r2SCAN+U run on MgFeGaO4 (P4122) finished: density = 4.90 g/cm³, energy above competing phases = 9 meV/atom